Simulation summary

We ran DFT (LDA) on AlB2N2P [P3m1] and found that its density of states within about 0.2 eV of the Fermi energy is 0.125 states/eV per atom.

We ran DFT (LDA) on ordered PbS0.5Se0.5 [No. 38] (remark: doubtful) and found that its directionally averaged hole effective mass (harmonic mean) is 0.172 m₀.

We ran DFT-PBEsol on the potassium palladium carbide K2PdC2 [No. 164] and found that its softest optical mode frequency at q = 0 (negative if unstable) is 54.56 cm⁻¹, its direction-averaged optical dielectric constant is 5.605 and its zero-frequency electronic refractive index (directional average) is 2.368.

We ran PBE+U on the calcium aluminum vanadium oxide CaAlVO5 [No. 152] and found that its largest single-site spin moment (m_max) is 0.000 μ_B.

We ran SevenNet-0+D3(BJ) (machine-learned potential) on a freestanding sheet of cadmium chloride CdCl2 (uniaxially strained in-plane by +1%, normal to a shortest lattice vector) and found that its softest optical mode frequency at q = 0 (negative if unstable) is 110.2 cm⁻¹.

When the magnesium copper gallium oxide Mg4CuGaO6 [No. 10] (at 8 GPa) is calculated with DFT-PBEsol, the effective mass of electrons is 0.53 m₀.

We ran DFT-PBE on the tungsten niobium oxide WNbO4 [No. 113] and found that its density of states within about 0.4 eV of the Fermi energy is 0.387 states/eV per atom.

When the mercury telluride HgTe [No. 154] is calculated with PBE+D3(BJ) (remark: doubtful), the directionally averaged hole effective mass (harmonic mean) is 0.976 m₀. In the lab, HgTe (F-43m) shows a hole mass of 0.42 m_e (from low-temperature measurements).